Calculations on a t-Hf$_{0.5}$Zr$_{0.5}$O$_2$ (112) slab in vacuum (P42/nmc, 8 cation layers) (4 H$_2$O adsorbed on each side of the slab per 37 Å² cell, Hf and Zr on alternating planes, indexed to a 3.6 × 3.6 × 5.2 Å bulk cell) with r²SCAN+rVV10 (remark: not checked against measurements; it may have no barrier to the lower form; only metastable) yield a ΔE vs. bulk m-phase (P21/c) and free H$_2$O at 0 K of -85.7 meV per cation and a ΔE above the lowest-energy configuration found for the same film of 70 meV per cation.

Calculations on an added Sb atom (bonded to 3 Si at 2.55 to 2.65 Å and 1 Hf at 3.34 Å; 0.3 Å into the Si from the interface) at a Si dangling bond (backed by three Si) with Sb in place of the Si (charge 0; 0.3 Å into the Si from the interface) in a stack of HfO$_2$/Si(001) stack with HSE06 (remark: one small model of the interface) yield a q$_{IAO}$(Sb) in the ground state of -0.06 e.

Calculations on (Ga, Sb) co-doped rutile TiO$_2$ with 1 Ga and 1 Sb on Ti sites in 8 formula units (Imm2 symmetry, lowest in energy of the configurations tested, relaxed at zero stress, axes as in ideal rutile (a ≤ b)) with PBEsol (remark: not checked against measurements; undoped rutile TiO2 comes out much too soft; includes local shifts around the defects) yield a mean polar displacement Δ_Ti along a of 0.000 Å, a b component of the average Ti polar displacement of 0.000 Å and a mean Ti polar displacement along the c axis of 0.051 Å.

Calculations on the etch step CF4(g) → CF3 (on 1 Ir) + F (on 1 Ir) (CF4 breaking its C-F bond) on bare Ir(111) (1.02 nm² cell) with r²SCAN+rVV10 (remark: not checked against measurements) yield an activation barrier relative to the adsorbed state of 2.15 eV, a transition state energy with respect to the separated reactants of 1.89 eV, a reverse reaction barrier of 2.19 eV and an effective barrier, defined as the largest rise from any state to a later state of 2.15 eV.